PBEsol ΔSCF on r²SCAN+rVV10 geometries gives a surface Ti atom (bonded to 5 N, and to C of the adsorbate; 0.1 Å below the adsorbate-free surface's top heavy atom; one of 2 alike) beside intact adsorbed AlMe3 on pristine TiN(100) (0.86 nm⁻² coverage) (remark: its lab check passed, but had no case like this) a Ti 2p3/2 core-level shift with respect to the substrate line of 0.06 eV.
optB86b-vdW predicts that R-stacked bilayer MoS2 sliding from the AbA BcB to the AbA CaC configuration (at 1 GPa vertical pressure, sites listed from the bottom up, capitals for anions) (remark: not checked against measurements) has a lattice parameter fixed to that of the isolated monolayer of 3.161 angstrom, a Δ(V_vac,top − V_vac,bottom) of 148.6 mV, a switchable 2D polarization (half the absolute change in out-of-plane dipole moment per unit area) of 0.658 pC/m, a C11 component of the monolayer's 2D stiffness tensor of 138.8 N/m and a C12 component of the monolayer's 2D stiffness tensor of 32.5 N/m.
HSE06 on r²SCAN geometries predicts that an O atom (bonded to 2 Ga and 1 Zn at 1.84 to 1.97 Å) (the higher in coupling of 2 such) in amorphous mixed oxide of indium, gallium and zinc in the atomic proportions 1:3:2 (defect-free, melt-quenched sample 3) (remark: such values missed their lab check; a learned potential made the glass) has a NQCC C_Q for ¹⁷O of 4.52 MHz.
ωB97M-V/SMD//B3LYP-D4 predicts that the aqueous cleavage of the Si-O bond of Si(OH)2-O in the ring Si(OH)2O(Si(OH)2O)2 (a cluster model of strained SiO2) by OH⁻ (associative attack at 1 molar etchant, with 3 more water molecules included explicitly) (remark: this method missed its lab check; the change with temperature is unreliable) has a Gibbs free energy barrier at 80 °C (largest rise from the reactants or any preceding minimum) of 58.9 kJ/mol and a log10 of the reaction rate per bond in 1/s from the Eyring equation at 80 °C with 1 M etchant of 4.2.